First-principles data

When Cu2HgGeSe2Te2 [Fmm2, orthorhombic] (ε_biax = -1.6% in the (010) plane) is calculated with PBEsol (remark: without LO-TO splitting), the ω_max(Γ) is 247 cm⁻¹.

When Ba2LuAsO6 [Fm-3m, cubic] is calculated with PBEsol (remark: without LO-TO splitting), the ω_max(Γ) is 731 cm⁻¹.

When SnSi4C5 [I-4m2] is calculated with GFN1-xTB (tight binding) (remark: without LO-TO splitting), the ω_max(Γ) is 791 cm⁻¹.

We ran SevenNet-0 (machine-learned potential) on Cs2NaGaF6 [Fm-3m] (remark: without LO-TO splitting) and found that its ω_max(Γ) is 455 cm⁻¹.

We ran MACE-MPA-0 (machine-learned potential) on VNb [P4/nmm, tetragonal] (remark: without LO-TO splitting) and found that its ω_max(Γ) is 236 cm⁻¹.

When Heusler HfPd2Sn [Fm-3m] (+1.6% biaxial strain in the (001) plane) is calculated with r2SCAN (remark: without LO-TO splitting), the ω_max(Γ) is 154 cm⁻¹.

We ran HSE06 on SrZnP [C2/m, monoclinic] (remark: without LO-TO splitting) and found that its ω_max(Γ) is 256 cm⁻¹.

When Sc3Pt2Al [Immm, orthorhombic] is calculated with MACE-MPA-0 (machine-learned potential) (remark: without LO-TO splitting), the ω_max(Γ) is 342 cm⁻¹.